Simulation summary

formula; symmetry; case; theory; result
CsLiSeO4; P31c; -; HSE06; "computed smallest direct band-gap energy Eg,dir 6.15 eV; computed E_gap with SO coupling 6.14 eV"
tetragonal InNiNb; I4mm, tetragonal; -; r2SCAN; "nearest-neighbour Nb–Ni distance 2.63 Å; nearest-neighbour Ni–In distance 2.72 Å"
CaTi2Pt2; I4/mmm; -; r2SCAN; "interband contribution to ε2 at 0.5 eV 54; interband contribution to ε2 at 0.75 eV 45; interband contribution to ε2 at 1 eV 24; interband contribution to ε2 at 1.25 eV 22; interband contribution to ε2 at 1.5 eV 14; interband contribution to ε2 at 2 eV 15"
monoclinic BiTeS; C2/m, monoclinic; -; r²SCAN+rVV10; "average Bader volume per Bi atom 24.8 Å^3; average Bader volume per Te atom 37.1 Å^3; average Bader volume per S atom 29.4 Å^3"
rhombohedral Ga₂Zn₇Sc₃; R-3m, rhombohedral; -; r2SCAN; V/N 16 Å³/atom
thiospinel Ti₂CuS₄; -; -; r2SCAN; "interband contribution to ε2 at 3 eV 6.0; interband contribution to ε2 at 5 eV 8.6"
monoclinic FeSrF₅; Cm, monoclinic; -; r²SCAN+U; magnetic moment per atom 0.0 μB/atom
trigonal Ti₆CN; P-31c, trigonal; -; r2SCAN; "unscreened plasma energy of the conduction electrons 1.78 eV; minimum Drude plasma frequency over polarization directions 1.66 eV; position of the lowest plasmon resonance 17.30 eV; negative of the ratio of the real to the imaginary part of the permittivity at 633 nm 0.04; solar absorptance of an opaque sample 45 %; VLT (10 nm film) 25 %"
heazlewoodite-type trinickel diselenide; -; -; r2SCAN; "3d-projected local density of states at the Fermi level per eV per nickel atom 0.52; 4p-projected local density of states at the Fermi level per eV per selenium atom 0.23"
orthorhombic Ga₃Pd₂Mg₃; Cmcm, orthorhombic; -; r2SCAN; "L* value 87; color coordinate a* -1; yellowness (b*) 10; C* (CIELAB color) 10"
triclinic C₁₂H₁₇Cl₃N₂Pd; P-1, triclinic; -; r²SCAN+rVV10 shifted to the HSE06 gap; "photon energy at which the direct absorption coefficient reaches 1 μm⁻¹ 3.97 eV; computed E_onset − Eg 0.02 eV; photon energy at which the direct absorption coefficient reaches 10 μm⁻¹ 4.15 eV; absorption coefficient at 589 nm from direct transitions 0.00 per μm; photovoltaic efficiency limit of a 0.5 μm film from direct optical transitions 0.0 %"
rhombohedral V₆SnO₁₂; R-3, rhombohedral; 119Sn Mössbauer resonance; r2SCAN; "isomeric shift of Sn referred to CaSnO₃ or SnO₂ 0.08 mm/s; Sn quadrupole splitting -0.72 mm/s; EFG Vzz (Sn) 8.72 ×10²¹ V/m²; EFG asymmetry parameter η at the Sn site 0.00"